r²SCAN on HSE06 geometries predicts that a B-vacancy complex (B$_{Si}$–V$_{Si}$) in c-Si (charge 0, spin 1/2, about Cs symmetry, nucleus: Si with 3 Si at 2.37 to 2.47 Å, 3.7 Å from the atom with the most spin, mean of 2 alike) (remark: the isotropic part lacks core polarization) has an isotropic part of the ²⁹Si hyperfine tensor of -56.2 MHz and an anisotropic ²⁹Si hyperfine constant b (A∥ = a + 2b) of -3.10 MHz.